| Compound | System | Method | Remark | ¹⁷O quadrupole coupling C_Q (eQV_zz/h) [MHz] | Quadrupole asymmetry parameter η |
|---|---|---|---|---|---|
| InGaZnO4 in the amorphous phase | O atom (bonded to 2 In and 2 Ga; to 1 In and 2 Ga without the defect; 3.23 Å from the defect) at an O vacancy (charge 0; the missing O was bonded to 1 In, 1 Ga and 2 Zn; nearest metals In at 1.7 Å, Ga at 1.7 Å, Zn at 2.4 Å, Zn at 2.8 Å and In at 3.6 Å) | r²SCAN | such values missed their lab check; a learned potential made the glass | 3.91 | 0.49 |